First-principles data

Q: What does r²SCAN give for K₂Cu₂SeTe (space group P-6m2, No. 187) (remark: without LO-TO splitting)?
A: The highest optical phonon frequency at Γ is 213 cm-1.

Q: What does PET-OMAD-S (machine-learned potential) give for BaPdCdGa (space group R3m, No. 160) ([0001] axis strained uniaxially by +1%)?
A: The volume is 25.8 Å³/atom.

Q: What does PET-OMat-S (machine-learned potential) give for AuZn2Al (space group I-4m2)?
A: The wavenumber of the lowest-lying optical phonon at the Brillouin zone centre (negative if imaginary) is 95.04 cm-1.

Task: estimate the MACE-MPA-0 (machine-learned potential) result for Hf2BSe (space group R3m).
Answer: formation enthalpy -1.04 eV atom⁻¹